DFT results

Q: What does GGA-PBEsol give for HfZrNi2Si4 (Pm, no. 6) ((001)-plane biaxial strain: -0.75%)?
A: The lattice constant a is 5.110 Å, the lattice constant b is 3.815 Å, the lattice constant c is 5.673 Å, the density is 7.499 g/cm³, the mean distance to the nearest neighbour is 2.433 Å and the shortest distance from Si to its first shell of neighbours is 2.341 Å.